Computed values

formula & space group & method & ΔE$_{f}$ [eV per atom] \\
\hline
Y$_{12}$Co$_{6}$Te & Im-3 & r²SCAN & -0.21 \\